Formula & Space group & System & Theory & Remark & Result \\
\hline
triclinic TiMoWSnS$_8$ & P$\bar{1}$ & - & PET-MAD-S 1.6 (machine-learned potential) & doubtful: the cell and its end members may not have kept one structure & energy of mixing from TiMo2SnS8 and TiW2SnS8 in the C2/m structure -2.830 meV/atom \\
orthorhombic NaBiS$_2$ & Fdd2 & (100) slab, 4.1 Å film & PBE & - & electron affinity 2.79 eV \\
BiSb5Te9 & Cm & - & r²SCAN+D3(BJ) & - & lattice constant a 20.85 Å; lattice constant b 4.296 Å; lattice constant c 14.35 Å; density 6.569 g/cm³; mean distance to the nearest neighbour 3.029 Å; β of the conventional cell 129.4 ° \\
cubic InN & - & Vac$_{\mathrm{In}}^{0}$ defect, 32-atom cell & r2SCAN & - & net spin moment of the cell 3.074 μB \\